| formula | space group | functional | remark | mixing energy relative to K2PtSe2 and K2PtS2 in the Immm structure [meV atom⁻¹] |
|---|---|---|---|---|
| PtK2SeS | C2/c | HISS | doubtful: it includes the strain energy of another functional's geometry | 8.066 |